Calculated properties

| Crystal | System | Functional | Fractional contribution of the defect's beryllium atom to the kinetic energy of the mode | Modal KE fraction (N neighbour, 1.67 Å from defect Be) | Modal KE fraction (N neighbour, 1.68 Å from defect Be) | Angle between the c axis and the displacement of the defect Be atom [degrees] |
|---|---|---|---|---|---|---|
| wurtzite GaN | Sc–Be complex (Sc_{Ga}–Be_{i}), charge +2, Cs symmetry, local vibrational mode: the 2nd highest of 7 | DFT-r2SCAN | 0.60 | 0.12 | 0.11 | 90 |